First-principles data

Within DFT-LDA, HfVSiGe in Pmm2, #25 is found to have an E<sub>form</sub> of -0.35 eV atom⁻¹.
Within AM05, NaAuO in Cmme, #67 is found to have an E<sub>form</sub> of -0.68 eV atom⁻¹.
Within DFT (PBE), Pd2BiAsBr2 in #4 is found to have an E<sub>form</sub> of -0.23 eV atom⁻¹.
Within DFT-LDA, KSnP in P6<sub>3</sub>mc, #186 (remark: doubtful: it includes the strain energy of another functional's geometry) is found to have an E<sub>form</sub> of -0.38 eV atom⁻¹.
ordered In<sub>0.5</sub>Ga<sub>0.5</sub>S in Pmn2<sub>1</sub>, #31 was studied in DFT (PBEsol), where its E<sub>form</sub> equals -0.57 eV atom⁻¹.
HfZrSnSiO<sub>8</sub> in I-4m2, #119 ((1+1) SL) was studied in revTPSS (remark: doubtful: it includes the strain energy of another functional's geometry), where its E<sub>form</sub> equals -2.73 eV atom⁻¹.
Within PET-MAD-S 1.6 (machine-learned potential), Ag<sub>2</sub>AlGaTe<sub>4</sub> in P3m1, #156 ((2+2) SL) is found to have an E<sub>form</sub> of -0.29 eV atom⁻¹.
Within DFT (PBE), CdHgZnS<sub>3</sub> in P3m1, #156 is found to have an E<sub>form</sub> of -0.53 eV atom⁻¹.
YAlSi in Cmcm was studied in PW91 (remark: doubtful: it includes the strain energy of another functional's geometry), where its E<sub>form</sub> equals -0.64 eV atom⁻¹.
Within MACE-MPA-0 (machine-learned potential), TaNbN2 in Imm2 (1 + 1 superlattice) is found to have an E<sub>form</sub> of -0.99 eV atom⁻¹.
ZrTi<sub>2</sub>VSi<sub>2</sub>Ge<sub>2</sub> in Pmmm, #47 ((2+2) SL) was studied in r2SCAN+rVV10 (remark: doubtful: it includes the strain energy of another functional's geometry), where its E<sub>form</sub> equals -0.43 eV atom⁻¹.
PtAg<sub>2</sub>Au<sub>2</sub> in P2/m, #10 ((1+1) SL) was studied in LAK (remark: doubtful: it includes the strain energy of another functional's geometry), where its E<sub>form</sub> equals 0.04 eV atom⁻¹.